GGA-PBEsol run on MoCo2Ni (space group P4/mmm) finished: lowest optical phonon at the zone centre (negative if imaginary) = 150.8 cm⁻¹
MACE-MPA-0 (machine-learned potential) run on ZrW2CrN2 (space group P4mm) finished: bulk modulus = 291 GPa
r²SCAN run on Ta₄Al₂CN (space group P3̄1m) finished: density = 11.91 g/cm³, mean distance to the nearest neighbour = 2.345 Å, lattice constant a = 5.234 Å, lattice constant c = 14.18 Å
HSE run on InSb (indium antimonide) (space group R3m), in the BiSb lattice finished: theoretical band gap = 0.00 eV; vs observed: unstrained InSb (zincblende, F-43m): band gap = 0.17 eV (300 K)
HSE12s run on Ba₂Sr₂SiGe (space group P4̄m2) finished: theoretical smallest direct gap = 0.450 eV
GGA-PBEsol run on SrBiFeNbO6 (space group R3), -1.5% biaxial strain in the (0001) plane finished: largest spin moment on one atom = 3.479 μB, energy relative to the unstrained cell = 4.110 meV/atom, mean in-plane stress, positive in tension = -3.505 GPa
r²SCAN run on InGaAlSb₃ (indium gallium aluminum antimonide) (space group Cm), ε_[001] = +1.5%, uniaxial finished: volume = 31.2 Å³ per atom
GGA-PBEsol run on TiNb2WC4 (space group R3m) finished: volume = 10.5 Å³ per atom
r²SCAN+rVV10 run on Pb₂GeI₆ (space group R3̄m) finished: formation energy = -0.85 eV per atom
GGA-PBEsol run on Nb7W (space group I4/mmm) finished: elastic constant C33 = 287.1 GPa, elastic constant C44 = 26.62 GPa, Poisson's ratio (Hill average) = 0.413, longitudinal speed of sound in a polycrystal = 4.936 km/s, transverse speed of sound in a polycrystal = 1.897 km/s, elastic Debye temperature = 248.1 K
r²SCAN run on InGaS₃ (indium gallium sulfide) (space group P6₁), (0001) in-plane biaxial strain of -1% finished: volume = 23.6 Å³ per atom
GFN1-xTB (tight binding) run on Pb₃SnTe₄ (lead tin telluride) (space group C2/m), (001) in-plane biaxial strain of -1% finished: volume = 28.5 Å³ per atom